First-principles data

WN (space group Pm-3m, cubic), diffusion of interstitial In / optB86b-vdW on r2SCAN geometries (remark: not checked against measurements) / Em (3D): 5.44 eV / formation energy of the highest transition state for In migration, referenced to bulk In: 9.69 eV